Simulation summary

WMoSi4 [Cmmm], (010) surface, 11.7 Å film by GGA-PBE → mean density of states in a window of roughly ±0.2 eV centred on E_F 0.420 states/eV per atom
Nb2CN [Pmmn, #59], (001) face, slab thickness = 12.5 Å by r²SCAN → mean density of states in a window of roughly ±0.2 eV centred on E_F 0.426 states/eV per atom
FeB-type TiSi [Pnma] by r²SCAN → mean density of states in a window of roughly ±0.2 eV centred on E_F 0.281 states/eV per atom
SrAl4 [I4/mmm, #139], (100) face, slab thickness = 8.9 Å by RPBE (remark: doubtful) → mean density of states in a window of roughly ±0.2 eV centred on E_F 0.418 states/eV per atom
IrMoO5 [Amm2], (010) surface, 3.9 Å film by revPBE → mean density of states in a window of roughly ±0.2 eV centred on E_F 0.249 states/eV per atom
Ti2MoAl [Fm-3m] by LDA → mean density of states in a window of roughly ±0.2 eV centred on E_F 0.686 states/eV per atom, mean carrier speed at the Fermi energy 3.258 10⁵ m/s
LiNiO2 [C2/m, #12] by GGA-PBEsol → mean density of states in a window of roughly ±0.2 eV centred on E_F 0.361 states/eV per atom, mean carrier speed at the Fermi energy 1.542 10⁵ m/s, spin polarization near the Fermi level 99.11 %, maximum spin magnetic moment on a single atom 0.709 Bohr magnetons
Ba2TiNbS6 [P-3m1, #164], (10-10) face, slab thickness = 5.8 Å by WC → mean density of states in a window of roughly ±0.2 eV centred on E_F 0.104 states/eV per atom
PdTe, film, in (11-20) orientation,, approximately 10 Å thick, with Ca on the outermost Pd sites by GGA-PBEsol → mean density of states in a window of roughly ±0.2 eV centred on E_F 0.533 states/eV per atom
Mo3CrN4 [P-6m2, #187], (11-20) face, slab thickness = 7.0 Å by LDA (remark: doubtful) → mean density of states in a window of roughly ±0.2 eV centred on E_F 0.589 states/eV per atom
CV2, film, in (10-10) orientation,, approximately 10 Å thick, with W on the outermost V sites by optB86b-vdW → mean density of states in a window of roughly ±0.2 eV centred on E_F 0.592 states/eV per atom
PdZnAl, film, in (110) orientation,, thickness: approx. 8 Å by revPBE → mean density of states in a window of roughly ±0.2 eV centred on E_F 0.382 states/eV per atom